Calculated properties

formula, space group, case, method, bulk resistivity at room temperature [μΩ cm]
ordered In0.5Ga0.5Ni, P4/mmm, -, DFT (PBEsol), 10
Mo2Ta, Cmme, -, DFT (PBEsol), 7
CaRhAl4Si2, P4/mmm, on the lattice of SrRhAl4Si2, DFT (PBEsol), 26
AgLi, R-3m, -, r2SCAN meta-GGA, 6
Sc3CuAl3Si2, P-62m, -, r2SCAN meta-GGA, 30
Mo2W7, P-3m1, -, DFT (PBEsol), 6
AsMoP3Ta3, Amm2, -, DFT (PBEsol), 24
Hf2SbW, P4/mmm, -, DFT (PBEsol), 31